| Compound | System | Method | Remark | Isotropic ⁶⁹Ga hyperfine coupling [MHz] | Principal ⁶⁹Ga hyperfine value (smallest in size) [MHz] | Principal ⁶⁹Ga hyperfine value (middle in size) [MHz] | Principal ⁶⁹Ga hyperfine value (largest in size) [MHz] |
|---|---|---|---|---|---|---|---|
| a-Ga-Zn-O (cation ratio Ga:Zn = 2:1) | Ga atom (neighbours O at 1.83, 1.84, 1.84 and 1.90 Å; nearest metal Zn at 3.00 Å; 4.76 Å from the defect) at an O vacancy (charge +1; the missing O was bonded to 2 Ga and 1 Zn; nearest metals Ga at 1.8 Å, Zn at 2.4 Å, Ga at 3.0 Å, Ga at 3.1 Å and Ga at 3.2 Å) | LAK on r²SCAN geometries | not checked against measurements; a learned potential made the glass; the isotropic part lacks core polarization; this form is never the stable one in HSE06 | 65.5 | 62.4 | 62.8 | 71.3 |
| amorphous Ga2O3 | Ga atom (neighbours O at 1.88, 1.89, 1.94, 1.95 and 1.99 Å; nearest metal Ga at 2.90 Å; 2.34 Å from the defect) at interstitial H (charge 0; as H on metal; nearest metals Ga at 1.8 Å, Ga at 2.3 Å, Ga at 2.7 Å, Ga at 3.0 Å and Ga at 3.0 Å) | HSE06 on r²SCAN geometries | a learned potential made the glass; this method's Ga and In couplings were 30 to 70% too small in two measured radicals; the isotropic part lacks core polarization; this form is never the stable one in HSE06 | -29.7 | -23.8 | -32.5 | -32.9 |
| amorphous In-Ga oxide (In:Ga = 1:5) | Ga atom (neighbours O at 1.88, 1.88, 1.96 and 2.00 Å; nearest metal In at 3.00 Å; 2.04 Å from the defect) at an O vacancy (charge +1; the missing O was bonded to 1 In and 2 Ga; nearest metals In at 2.0 Å, Ga at 2.0 Å, Ga at 3.1 Å, Ga at 3.1 Å and Ga at 3.5 Å) | HSE06 on r²SCAN geometries | not checked against measurements; a learned potential made the glass; this method's Ga and In couplings were 30 to 70% too small in two measured radicals; the isotropic part lacks core polarization; this form is never the stable one in HSE06 | 989 | 949 | 951 | 1067 |
| amorphous InGaZnO_x (In/Ga/Zn molar ratio 10/1/1) | Ga atom (neighbours O at 1.81, 1.85 and 1.91 Å; nearest metal In at 3.09 Å; 2.0 Å from the defect) with the most spin in its sphere at an O vacancy (charge +1; the missing O was bonded to 2 In and 1 Ga; nearest metals Ga at 2.0 Å, In at 2.3 Å, In at 2.7 Å, Zn at 3.6 Å and Ga at 3.8 Å) | HSE06 on r²SCAN geometries | not checked against measurements; a learned potential made the glass; this method's Ga and In couplings were 30 to 70% too small in two measured radicals; the isotropic part lacks core polarization; this form is never the stable one in HSE06 | 1776 | 1712 | 1715 | 1903 |